crystal  symmetry  case  functional  average distance between the defect C atom and 3 neighboring Mo atoms [Å]  total spin magnetic moment [μB]
molybdenite (MoS2)  P63/mmc  nearest-neighbor C(S)–Cl(S) pair, 2H structure, cell fixed at measured values, net charge +1, local symmetry C_3v  r²SCAN  2.008  0